DFT results

Compound, Symmetry, Method, Energy of formation [eV per atom]
InAl2P3, P3m1, PBE, -0.5
FeCoNi2, Pmma, PET-OMat-S (machine-learned potential), -0.1